Simulation summary

Calculations on hexagonal YTiO3 (space group P63/mmc, hexagonal) with GGA-PBEsol yield a crystallographic density D_x of 4.914 g/cc, an avg. NN distance r_NN of 2.032 Å, a cell length a of 3.477 Å, a lattice parameter c of 11.93 Å and a mean distance d_avg of the 5 nearest atoms from the Ti site of 1.992 Å. Calculations on β-Si3N4 (under uniaxial strain of +1% in the [1-100] direction) with GGA-PBE yield an elastic strain energy of 1.010 meV per atom and a tension-positive uniaxial stress of 3.180 GPa. With PBE+D3(BJ), we obtain for Bi2TeI (space group R-3m) (+1.5% biaxial strain in the (0001) plane, other dimensions held) an elastic strain energy of 3.516 meV per atom and a half-trace of the in-plane stress tensor (compression negative) of 0.995 GPa. Calculations on trigonal Sn2GeSe6 (space group P-31m, trigonal) (+2.4% (0001) biaxial strain, out-of-plane dimension fixed) with rev-vdW-DF2 (remark: without LO-TO splitting) yield a highest Γ-point phonon frequency of 236 cm-1. With HSE, we obtain for orthorhombic ordered Si0.5Ge0.5 (space group Pmna, orthorhombic) (-3% (001) biaxial strain, out-of-plane dimension fixed) a calculated energy band gap of 0.74 eV. Experiment gives Si0.5Ge0.5 (alloy, amorphous) an optical gap of 1.43 eV (film, hydrogenated a-Si,Ge:H, about 50 at.% Ge, magnetron sputtered, Tauc plot). Calculations on monoclinic YInAl2N4 (space group Cm, monoclinic) with HSE06@PBE yield a calculated energy band gap of 2.82 eV. With GGA-PBE, we obtain for MgCdS2 (space group P3m1) a lowest ω_opt(Γ) (< 0 if imaginary) of 64.69 cm-1, a mean clamped-ion dielectric constant of 4.896 and an orientationally averaged refractive index in the long-wavelength limit of 2.213. Calculations on orthorhombic VZr2F11 (space group Ibam, orthorhombic) with PBE+U yield a cell length a of 7.885 Å, a cell length b of 9.719 Å and a lattice parameter c of 10.37 Å. With MACE-MPA-0 (machine-learned potential), we obtain for tetragonal Nb2MoRu9 (space group P4/mmm, tetragonal) (at 6 GPa) a cell volume per atom of 14.6 Å³ per atom. Calculations on ZrTi3O8 (space group C222) (+3.6% shear strain between [100] and [010]) with r²SCAN (remark: doubtful: the cells may differ in a second way, such as a distortion that only some of them made, so their differences needn't come from the stated change) yield a calculated energy band gap of 2.68 eV. With GGA-PBE, we obtain for orthorhombic MnAl2Te4 (space group Fmm2, orthorhombic) (-2.4% (001) biaxial strain, out-of-plane dimension fixed) (remark: doubtful) an orientationally averaged effective hole mass (harmonic average) of 0.333 m_e. With GGA-PBE, we obtain for hexagonal Sc2LuAlO6 (space group P-6m2, hexagonal) (at 16 GPa) a calculated lowest direct band-gap energy E_dir of 3.748 eV.